Computed values

Ta_Mo defect in a free-standing 2H-MoS₂ monolayer | HSE (remark: such sites, shapes and spins missed their lab check) | distance from the Ta atom to its nearest neighbour, S (charge -1): 2.43 Å | Bader charge of the Ta atom (charge -1): 1.88 e
cubic tungsten (W) (Im3̄m), hydrostatic tensile loading | r²SCAN | distance between the W-W neighbours that the load stretches most (at 0% mean linear strain): 2.743 Å | distance between the W-W neighbours that the load stretches most (at 0.8% mean linear strain): 2.765 Å | distance between the W-W neighbours that the load stretches most (at 2% mean linear strain): 2.797 Å | distance between the W-W neighbours that the load stretches most (at 4% mean linear strain): 2.852 Å | distance between the W-W neighbours that the load stretches most (at 6% mean linear strain): 2.907 Å | distance between the W-W neighbours that the load stretches most (at 8% mean linear strain): 2.962 Å
gaseous RuOCl4⁻, doublet, anion of: tetrachlorooxoruthenium | ωB97X-D3(BJ) | lowest Hirshfeld spin population on one Cl atom: -0.01 | highest Hirshfeld spin population on one Cl atom: 0.03
initially bare Ru(0001), after adsorbing 15.9 Br per nm², 0.76 nm² cell | r2SCAN+rVV10 (remark: a rebuilt layer, which a real surface needn't reach; from a provisional projection) | mean Br-Ru ICOHP (added Br bonded to 1 Ru): -3.46 eV | mean Br-Ru bond order ICOBI (added Br bonded to 1 Ru): 0.79